DFT results

Q: What does HSE give for K2NiF4-type calcium orthogermanate ((100) plane strained biaxially by +1.5%, remaining dimensions unchanged)?
A: The onset of the high-absorption region (α ≥ 10/μm) is 6.224 eV, the optical reflectance for 589 nm light is 8.693 %, the real part of the complex refractive index at 589 nm is 1.836, the imaginary refractive index (589 nm) is 0.000, the real part of the complex refractive index at 193 nm is 2.193 and the imaginary refractive index (193 nm) is 0.190.

Task: estimate the optB86b-vdW result for CaSn$_2$Te$_3$ (space group P-3m1).
Answer: onset of the high-absorption region (α ≥ 10/μm) 1.438 eV, optical reflectance for 589 nm light 57.92 %, real part of the complex refractive index at 589 nm 5.763, imaginary refractive index (589 nm) 3.009, real part of the complex refractive index at 193 nm 1.064 and imaginary refractive index (193 nm) 1.488

Q: What does GGA-PBEsol give for CdI3 (space group C2)?
A: The onset of the high-absorption region (α ≥ 10/μm) is 2.149 eV, the optical reflectance for 589 nm light is 30.70 %, the real part of the complex refractive index at 589 nm is 3.451, the real part of the complex refractive index at 193 nm is 2.161 and the imaginary refractive index (193 nm) is 1.228.

Q: What does HSE give for AuRhO2 (space group R-3m) (+3.6% shear strain between [1-100] and [0001])?
A: The onset of the high-absorption region (α ≥ 10/μm) is 2.603 eV, the optical reflectance for 589 nm light is 26.88 %, the real part of the complex refractive index at 589 nm is 3.154, the imaginary refractive index (589 nm) is 0.000, the real part of the complex refractive index at 193 nm is 1.766 and the imaginary refractive index (193 nm) is 1.760.

Q: What does r²SCAN give for ordered W$_{0.75}$Mo$_{0.25}$O$_3$ (space group I4mm) (uniaxial strain ∥ [100]: +2.4%, transverse dimensions constant)?
A: The onset of the high-absorption region (α ≥ 10/μm) is 1.988 eV, the optical reflectance for 589 nm light is 24.81 %, the real part of the complex refractive index at 589 nm is 2.879, the real part of the complex refractive index at 193 nm is 1.437 and the imaginary refractive index (193 nm) is 0.898.

Task: estimate the HSE result for Mg$_2$Ta$_2$O$_7$ (space group C2/m) ([100] axis strained uniaxially by -0.5%).
Answer: onset of the high-absorption region (α ≥ 10/μm) 6.097 eV, optical reflectance for 589 nm light 8.918 %, real part of the complex refractive index at 589 nm 1.851, imaginary refractive index (589 nm) 0.000, real part of the complex refractive index at 193 nm 2.531 and imaginary refractive index (193 nm) 0.463

Task: estimate the HSE result for HfZrSi2C4 (space group P3m1) (+4.5% biaxial strain in the (0001) plane, other dimensions held).
Answer: onset of the high-absorption region (α ≥ 10/μm) 1.826 eV, optical reflectance for 589 nm light 36.86 %, real part of the complex refractive index at 589 nm 3.570, imaginary refractive index (589 nm) 1.315, real part of the complex refractive index at 193 nm 2.460 and imaginary refractive index (193 nm) 2.459

Task: estimate the r²SCAN result for Ba3V2O8 (space group R-3m) (-0.5% uniaxial strain along [1-100]).
Answer: onset of the high-absorption region (α ≥ 10/μm) 4.350 eV, optical reflectance for 589 nm light 12.93 %, real part of the complex refractive index at 589 nm 2.123, imaginary refractive index (589 nm) 0.000, real part of the complex refractive index at 193 nm 2.146 and imaginary refractive index (193 nm) 0.946